First-principles data

When SrInB2O6 in R-3, no. 148 is calculated with r2SCAN, the calculated band gap is 0.0 eV.